First-principles data

[r2SCAN+rVV10] clean Si₀.₂₅Ge₀.₇₅(001)-2×1, band of the rock of SiH2 bonded to C and Si (mixed with the motion of the slab's own bonds; one mode per cell) at the reacting site after the step SiH3CH3(g) → SiH2CH3* + H* (at the two atoms of one dimer (bare Si and bare Si)), cell area 2.5 nm² (remark: not checked against measurements; the product may have lower forms): absolute IR intensity A per cell (E-field perpendicular to the surface) = 0.6 km/mol
[r²SCAN] 3C-SiC, Ru substitutional on Si, overall spin moment 1 μB when the defect charge is +1, 0 μB when it is 0 (remark: such values missed their lab check): ΔE_rel at q = +1, initial geometry q = 0 = 0.21 eV, dimensionless Huang–Rhys coupling constant S for the defect relaxing in charge state +1 from its charge 0 geometry = 2.4, accepting-mode phonon energy ħΩ for charge state +1, along the +1/0 configuration coordinate = 72 meV, ΔE_rel at q = 0, initial geometry q = +1 = 0.21 eV, dimensionless Huang–Rhys coupling constant S for the defect relaxing in charge state 0 from its charge +1 geometry = 2.5, accepting-mode phonon energy ħΩ for charge state 0, along the +1/0 configuration coordinate = 74 meV
[ωB97M-V//ωB97X-D3(BJ)] the gas-phase oxidative addition WCp2 + HBr → WHCp2Br: Eckart κ(T) at T = 100 °C for the highest TS of the reaction on the singlet surface = 1.3, Eckart κ(T) at T = 200 °C for the highest TS of the reaction on the singlet surface = 1.2, Eckart κ(T) at T = 300 °C for the highest TS of the reaction on the singlet surface = 1.1, Eckart κ(T) at T = 400 °C for the highest TS of the reaction on the singlet surface = 1.1
[HSE] an O vacancy near the interface of orthorhombic HfO2(100) on amorphous SiO2, 4.5 Å into the orthorhombic HfO2 from interface 2, at a site bonded to 3 Hf (remark: one site in one model; this method missed its lab check): isotropic 177Hf hyperfine splitting constant of the atom bearing the most spin density, in the +1 charge state = 207.6 MHz